* triclinic ScIrS3 (P-1): r2SCAN+rVV10 E_form -1.31 eV per atom
* trigonal Pt7Al3O6 (P-3m1): DFT-r2SCAN (remark: the magnetic order is undecided) maximum on-site magnetic moment 0.31 Bohr magnetons, Js 0.05 T, spin polarization ratio at the Fermi energy (absolute value) 21 %, energy change from FM to the most stable non-FM ordering 0.0 meV per magnetic atom
* caesium silver antimony chloride double perovskite(111): DFT-r2SCAN surface energy γ 0.18 J/m²
* AgInF4 (R-3m): DFT-r2SCAN bulk modulus K 85 GPa